Computed values

With LDA, we obtain for tungsten mononitride (P6_3/mmc) (remark: doubtful: it includes the strain energy of another functional's geometry) an E_f of -0.5 eV/atom. Experimentally, WN (phase not stated) has a formation enthalpy of -24 kJ/mol.
With GGA-PBEsol, we obtain for ordered Ba0.5Ca0.5Cu2O3 (P2_1/m) a GH of 23.77 GPa, a Young's modulus (Voigt–Reuss–Hill average) of 62.51 GPa, a ν (Hill average) of 0.315, a polycrystalline longitudinal sound velocity of 4.084 km s⁻¹ and a transverse elastic wave velocity in the polycrystal of 2.123 km s⁻¹.
Calculations on Pt5CuP (P4/mmm) with HSE12s yield a calculated bandgap of 0.0 eV.
Calculations on carbon disulfide (Cmce) (P = 1.5 GPa) with r2SCAN+D3(BJ) yield an average volume per atom of 22 Å³ per atom.
Calculations on SnGe4S3Te2 (R3m) (+2.4% biaxial strain in the (0001) plane) with HSE yield a calculated bandgap of 0.9 eV.
Calculations on CsCl-type IrAl ([110] axis strained uniaxially by +2%) with r²SCAN yield a density of electronic states g(E) within roughly 0.2 eV on either side of the Fermi level of 0.304 states/eV per atom, an average band velocity magnitude at EF of 4.143 10⁵ m/s, an energy relative to the unstrained structure of 5.786 meV per atom and a stress along the uniaxial loading direction (positive for tension) of 6.698 GPa.
With HSEsol, we obtain for ordered Ta3Ga0.5Al0.5 (P-6m2) a density of electronic states g(E) within roughly 0.2 eV on either side of the Fermi level of 0.906 states/eV per atom.
Calculations on Ga2AlB2As5 (Cm) ((010) in-plane biaxial strain of -1%) with AK13 yield a direction-averaged hole mass mh (harmonic mean) of 0.244 mₑ.
Calculations on ordered Ga0.75Al0.25Se0.75S0.25 (P3m1) (P = 3 GPa) with r2SCAN+D3(BJ) yield an average volume per atom of 22 Å³ per atom.
Calculations on Hf2B3 (Cmcm) with r2SCAN+rVV10 yield an E_f of -1.0 eV/atom.
With HSE, we obtain for Nb5CoZn4 (P4/mmm) (fixed Hf5CoZn4 cell) a density of electronic states g(E) within roughly 0.2 eV on either side of the Fermi level of 0.602 states/eV per atom, a spin polarization around the Fermi energy of -3.36 % and a maximum site-projected spin moment of 2.071 μB.
Calculations on ZrNi7 (P-6m2) (fixed TaNi7 cell) with GGA-PBEsol yield a density of electronic states g(E) within roughly 0.2 eV on either side of the Fermi level of 1.567 states/eV per atom, a spin polarization around the Fermi energy of -32.55 % and a maximum site-projected spin moment of 0.203 μB.
With HSE06+D3, we obtain for HSF (P2_12_12_1) a calculated minimum vertical band gap of 3.695 eV.
With rigid-ion Morse (force field), we obtain for ordered Mg0.25Zn0.75O (Pmc2_1) an average volume per atom of 12 Å³ per atom.
Calculations on MgMnTeO6 (P312) with GGA-PBEsol (remark: not the ground state) yield an average volume per atom of 11 Å³ per atom.
With EAM (force field), we obtain for Fe2Co3Cu3 (P-4m2) (+2% uniaxial deformation along [110], cell otherwise fixed) an energy relative to the unstrained structure of 2.976 meV per atom and a stress along the uniaxial loading direction (positive for tension) of 3.900 GPa.